DFT results

r2SCAN+rVV10 run on POCl₃ [Pnma, No. 62] finished: electron effective mass along b = 1.1 m0, electron effective mass along the c axis = 1.7 m0, m_e*[100] = 2.7 m0
r2SCAN run on CuGa(SO4)2 [C2/m] finished: electron effective mass along b = 0.45 m0, electron effective mass along an axis tilted 2 degrees from [101] = 0.48 m0, electron effective mass along an axis tilted 7 degrees from [101̄] = 0.85 m0
r2SCAN+rVV10 run on Tl₃ErSc₂Se₆ [C2/m, No. 12] finished: m_e*[100] = 0.78 m0, electron effective mass along b = 0.79 m0, effective mass of electrons along the ab-plane normal = 6.6 m0
r2SCAN+rVV10 run on PtCr₂O₈ [C2/m, No. 12] finished: electron effective mass along b = 0.82 m0, effective electron mass at 2° to the a* axis = 1.0 m0, electron effective mass in a direction tilted 2 degrees from the c axis = 4.3 m0